{"formula": "triclinic PbCd5Te2S4", "sg": "P1, triclinic", "xc": "LDA", "remark": "doubtful: it includes the strain energy of another functional's geometry", "enthalpy of formation [eV per atom]": -0.49}
{"formula": "tetragonal Ti2CuAs4", "sg": "P-4m2, tetragonal", "xc": "r2SCAN", "enthalpy of formation [eV per atom]": -0.53}